a-SiO2 slab with 4.1 surface OH per nm², H2 adsorbed on a full inhibitor layer of octylphosphonic acid (bound by OctPO3H2 + OH* → PC8H18O3* + H2O; 4.1 per nm²), surface cell area 1.45 nm² by rev-vdW-DF2//r2SCAN+rVV10 (remark: r2SCAN+rVV10 missed its lab check on layers' densities and losses; one patch of a glass that a learned potential made; the reference surface relaxed to a lower form; the slab has a lower form) → molecular adsorption energy (negative if bound) -0.05 eV
bare (0001) face of ruthenium, bis(ethylcyclopentadienyl)ruthenium adsorbed on a full inhibitor layer of benzenethiol (bound by PhSH → C6H5S* + ½ H2; 1.9 per nm²), surface cell area 1.57 nm² by transition-state theory on rev-vdW-DF2//r2SCAN+rVV10 (remark: not checked against measurements; with estimated vibrations) → Arrhenius activation energy of molecular desorption (250 °C) 0.58 eV, log10 of the rate constant of molecular desorption in s⁻¹ (150 °C) 11.4, log10 of the rate constant of molecular desorption in s⁻¹ (250 °C) 12.7